Calculated properties

amorphous InGaZnO4 with 6.9 OH per nm², surface Ga atom (bonded to 3 O, and to N of the adsorbate; 1.1 Å below the adsorbate-free surface's top heavy atom) beside reacted SiH2(NEt2)2 (turned into C8H23N2Si (with H from the slab, on Ga and O)), coverage 0.43 per nm² by HSE06 ΔSCF on r2SCAN+rVV10 geometries (remark: its lab check passed, but had no case like this; one small patch, and a learned potential made the glass; the surface is metastable, as it has a lower form; its calibration, in a metal, may not carry over; other products may be lower) -> Ga 2p3/2 binding energy (referenced to the vacuum level of the adsorbate-free surface, calibrated to one measured line) 1122.29 eV
bare GaAs(110), surface Ga atom (bonded to 3 As, and to C of the adsorbate; 0.5 Å below the adsorbate-free surface's top heavy atom) beside intact adsorbed CO, coverage 0.74 per nm² by HSE06 ΔSCF on r2SCAN+rVV10 geometries (remark: its lab check passed, but had no case like this; its calibration, in a metal, may not carry over) -> Ga 2p3/2 binding energy (referenced to the vacuum level of the adsorbate-free surface, calibrated to one measured line) 1122.15 eV
beta-Ga$_2$O$_3$ (010) (clean surface), surface Ga atom (bonded to 3 O, and to C of the adsorbate; 0.1 Å above the adsorbate-free surface's top heavy atom; one of 2 alike) beside reacted AlEt3 (split into C4H10Al (on Ga and O) and C2H5 (on Ga)), surface coverage 0.73 nm⁻² by HSE06 ΔSCF on r2SCAN+rVV10 geometries (remark: its lab check passed, but had no case like this; the surface is metastable, as it has a lower form; its calibration, in a metal, may not carry over; other products may be lower) -> Ga 2p3/2 binding energy (referenced to the vacuum level of the adsorbate-free surface, calibrated to one measured line) 1122.84 eV
clean TiN(100) slab, Ga atom (bonded to Cl, and to Ti of the surface) of intact adsorbed GaCl3, surface coverage 0.86 nm⁻² by RPBE ΔSCF on r2SCAN+rVV10 geometries (remark: its lab check passed, but had no case like this; partly dissociated, with a bond stretched by over 18%; its calibration, in a metal, may not carry over; at best metastable, as a reacted form is lower) -> Ga 2p3/2 binding energy (referenced to the Fermi level, calibrated to one measured line) 1117.21 eV